## the aqueous cleavage of the Zn-O bond of Zn(OH)(H2O)2-OSn(OH)3 (a cluster model of an oxide of In, Ga, Zn or Sn, such as IGZO or ITO) by oxalic acid, 3 further explicit waters, etchant at 1 mol/L, a path on which the metal first binds the new group
ωB97M-V/C-PCM//B3LYP-D4 results
remark: this method missed its lab check; includes the metal's uptake of water; the metal may hold too few waters; forms with a further bridge, which can be much lower, were left out
Gibbs energy of the product complex relative to the separated reactants (25 °C): -158.6 kJ/mol

## Si–O bond cleavage in SiF₃-OHf(OH)₃ (hafnium silicate cluster model) by H₃PO₄ in aqueous solution, 3 added explicit waters, c(etchant) = 1 mol/L, along the associative path
PBE0-D3(BJ)/SMD//B3LYP-D4 results
remark: this method missed its lab check; includes the metal's uptake of water; the metal may hold too few waters; forms with a further bridge, which can be much lower, were left out
Gibbs energy of the product complex relative to the separated reactants (25 °C): -21.5 kJ/mol

## Si–N bond-breaking step in the wet etching of SiCN (modeled by the Si(CH₂SiH₃)(OH)₂-NHSiH₃ cluster) by aqueous HO₂⁻ with retention of the etchant's O–O bond, 3 added explicit waters, c(etchant) = 1 mol/L, along the associative path
ωB97M-V/C-PCM//B3LYP-D4 results
remark: this method missed its lab check
Gibbs energy of the product complex relative to the separated reactants (25 °C): -20.5 kJ/mol

## the aqueous cleavage of the Si-Si bond of SiH(OH)-SiH2 in the ring SiH(OH)(SiH2)5 (a cluster model of amorphous silicon) by OH⁻, 3 further explicit waters, etchant at 1 mol/L, associative path
LC-ωPBE-D3(BJ)/SMD//B3LYP-D4 results
remark: this method missed its lab check
Gibbs energy of the product complex relative to the separated reactants (25 °C): -83.7 kJ/mol

## aqueous cleavage of the Si-O bond of Si-OH at a corner of the cage Si4O6, whose other corners bear H (a cluster model of SiO2) by HF2⁻, 3 added explicit waters, c(etchant) = 1 mol/L, along the associative path
ωB97M-V/C-PCM//B3LYP-D4 results
remark: this method missed its lab check
Gibbs energy of the product complex relative to the separated reactants (25 °C): -5.6 kJ/mol

## the aqueous cleavage of the In-As bond of In(OH)2(H2O)-AsH2 (a cluster model of InAs) by HF, 1 further explicit water, etchant at 1 mol/L, a path on which the metal first binds the new group
LC-ωPBE-D3(BJ)/SMD//B3LYP-D4 results
remark: this method missed its lab check; includes the metal's uptake of water; the metal may hold too few waters
Gibbs energy of the product complex relative to the separated reactants (25 °C): 17.4 kJ/mol

## aqueous cleavage of the Si-O bond of Si(OH)-O at a corner of the prism Si6O9, on the edge between its two triangles, whose other corners bear H (a cluster model of SiO2) by water (helped by H3PO4), 3 added explicit waters, c(etchant) = 1 mol/L, along the associative path
PBE0-D3(BJ)/SMD//B3LYP-D4 results
remark: this method missed its lab check
Gibbs energy of the product complex relative to the separated reactants (25 °C): 17.2 kJ/mol

## aqueous TaO(OH)₂-OTaO(OH)₂ + H₃PO₄ reaction (Ta–O cleavage, Ta₂O₅ cluster model), extra explicit waters: 6, etchant: 1 M, path: new group binds to the metal first
LC-ωPBE-D3(BJ)/SMD//B3LYP-D4 results
remark: this method missed its lab check; includes the metal's uptake of water; the metal may hold too few waters; forms with a further bridge, which can be much lower, were left out
Gibbs energy of the product complex relative to the separated reactants (25 °C): -108.0 kJ/mol

## HF₂⁻ attack on a Si(OH)₃-Ge(GeH₃)₃ cluster representing SiGe with Si–Ge bond rupture in aqueous medium, 3 added explicit waters, c(etchant) = 1 mol/L, along the associative path
ωB97M-V/C-PCM//B3LYP-D4 results
remark: this method missed its lab check
Gibbs energy of the product complex relative to the separated reactants (25 °C): -72.1 kJ/mol

## the aqueous cleavage of the Si-Ge bond of SiF3-Ge(SiH3)3 (a cluster model of SiGe) by OH⁻, 3 further explicit waters, etchant at 1 mol/L, associative path
ωB97M-V/C-PCM//B3LYP-D4 results
remark: this method missed its lab check
Gibbs energy of the product complex relative to the separated reactants (25 °C): -157.0 kJ/mol

## aqueous acid attack by H₃O⁺ on cluster-modeled SiGe (SiH(GeH₃)₂-OH) with hydrolytic Si-O bond rupture, 3 added explicit waters, c(etchant) = 1 mol/L, along the associative path
ωB97M-V/C-PCM//B3LYP-D4 results
remark: this method missed its lab check; a structure keeps a stray imaginary mode; probably too high, as the hydronium must stay beside the bond
Gibbs energy of the product complex relative to the separated reactants (25 °C): 38.2 kJ/mol

## the aqueous cleavage of the Si-N bond of SiCl(OH)2-NHSiH3 (a cluster model of nitride with leftover Cl) by H2PO4⁻, 3 further explicit waters, etchant at 1 mol/L, associative path
LC-ωPBE-D3(BJ)/SMD//B3LYP-D4 results
remark: this method missed its lab check
Gibbs energy of the product complex relative to the separated reactants (25 °C): -23.0 kJ/mol

## the aqueous cleavage of the Si-C bond of Si(OH)2F-CH3 (a cluster model of a low-k organosilicate) by NH2O⁻, 3 further explicit waters, etchant at 1 mol/L, associative path
DLPNO-CCSD(T)/CBS//B3LYP-D4 plus ωB97M-V/SMD solvation results
remark: this method missed its lab check
Gibbs energy of the product complex relative to the separated reactants (25 °C): -115.1 kJ/mol

## aqueous cleavage of the Si-N bond of SiCl(OH)2-NHSiH3 (a cluster model of nitride with leftover Cl) by two HF, associative reaction path, 1 M etchant as a preformed complex, 3 added explicit waters
ωB97M-V/C-PCM//B3LYP-D4 results
remark: this method missed its lab check
Gibbs energy of the product complex relative to the separated reactants (25 °C): -75.0 kJ/mol

## OH⁻ attack on a Sn(OH)₃-OSn(OH)₃ cluster representing SnO₂ with Sn–O bond rupture in aqueous medium, hydrolysis reaction, 6 additional explicit waters, etchant concentration 1 mol/L
ωB97M-V/C-PCM//B3LYP-D4 results
remark: this method missed its lab check; includes the metal's uptake of water; the metal may hold too few waters; forms with a further bridge, which can be much lower, were left out
Gibbs energy of the product complex relative to the separated reactants (25 °C): -161.6 kJ/mol

## the aqueous cleavage of the Si-N bond of SiF3-N(SiH3)2 (a cluster model of silicon nitride) by H3PO4, no further explicit waters, etchant at 1 mol/L, associative path
ωB97M-V/SMD//B3LYP-D4 results
remark: this method missed its lab check
Gibbs energy of the product complex relative to the separated reactants (25 °C): 3.7 kJ/mol

## aqueous cleavage of the Ge-O bond of Ge(GeH3)(OH)2-OGeH3 (a cluster model of germanium's native oxide) by HF with H3O⁺, associative reaction path, 1 M etchant as a preformed complex, 3 added explicit waters
PBE0-D3(BJ)/SMD//B3LYP-D4 results
remark: this method missed its lab check
Gibbs energy of the product complex relative to the separated reactants (25 °C): -3.2 kJ/mol

## the aqueous cleavage of the Si-O bond of Si(OH)3-OSi(OH)3 (a cluster model of SiO2) by H3PO4, 1 further explicit water, etchant at 1 mol/L, associative path
ωB97M-V/SMD//B3LYP-D4 results
remark: this method missed its lab check
Gibbs energy of the product complex relative to the separated reactants (25 °C): 19.8 kJ/mol

## HF-assisted H₂O₂ oxidation of the Si-Si bond of the Si model cluster Si(SiH₃)₃-SiH₃ in aqueous solution, 3 extra waters included explicitly, relative to the preassociated etchant at 1 M, multistep oxidation path
PBE0-D3(BJ)/SMD//B3LYP-D4 results
remark: this method missed its lab check
Gibbs energy of the product complex relative to the separated reactants (25 °C): -423.2 kJ/mol

## HF₂⁻ attack on a Si(GeH₃)(OH)₂-GeH₃ cluster representing SiGe with Si–Ge bond rupture in aqueous medium, with 1 more explicit water and 1 M etchant, adduct-forming associative path
ωB97M-V/SMD//B3LYP-D4 results
remark: this method missed its lab check; with so few waters the separated reactants lie too high, so the etchant seems too reactive
Gibbs energy of the product complex relative to the separated reactants (25 °C): -86.7 kJ/mol

## the aqueous cleavage of the Si-N bond of SiF3-N(SiH3)2 (a cluster model of silicon nitride) by water, no further explicit waters, etchant at 1 mol/L, associative path
DLPNO-CCSD(T)/CBS//B3LYP-D4 plus ωB97M-V/SMD solvation results
remark: this method missed its lab check
Gibbs energy of the product complex relative to the separated reactants (25 °C): -8.6 kJ/mol

## the aqueous cleavage of the Ga-N bond of GaCl2(H2O)-NHGa(OH)2(H2O) (a cluster model of GaN) by HF2⁻, 3 further explicit waters, etchant at 1 mol/L, a path on which the metal first binds the new group
r²SCAN-D4/SMD//B3LYP-D4 results
remark: this method missed its lab check; includes the metal's uptake of water; the metal may hold too few waters; forms with a further bridge, which can be much lower, were left out
Gibbs energy of the product complex relative to the separated reactants (25 °C): -48.6 kJ/mol

## Si–Si bond rupture in aqueous medium with NH₂O⁻ as the etching species (silicon represented by the cluster Si(SiH₃)₂F–SiH₃), 3 added explicit waters, c(etchant) = 1 mol/L, along the associative path
LC-ωPBE-D3(BJ)/SMD//B3LYP-D4 results
remark: this method missed its lab check
Gibbs energy of the product complex relative to the separated reactants (25 °C): -112.7 kJ/mol

## HF₂⁻ attack on a MoO₂(OH)-OMoO₂OH cluster representing MoO₃ with Mo–O bond rupture in aqueous medium, extra explicit waters: 3, etchant: 1 M, path: new group binds to the metal first
PBE0-D3(BJ)/SMD//B3LYP-D4 results
remark: this method missed its lab check; includes the metal's uptake of water; the metal may hold too few waters; forms with a further bridge, which can be much lower, were left out
Gibbs energy of the product complex relative to the separated reactants (25 °C): -27.6 kJ/mol